First-principles data

Within CHGNet 0.3.0 (machine-learned potential), Ba2ZrVS6 (space group P-3m1) (+1.5% biaxial strain in the (11-20) plane) is found to have a strain energy of 1.613 meV/atom and an average in-plane stress (σ<sub>xx</sub> + σ<sub>yy</sub>)/2 (tensile > 0) of 0.662 GPa. Within DFT (PBE), InGaTe2 (space group I222) (at 4 GPa) is found to have an average volume per atom of 28 Å3/atom.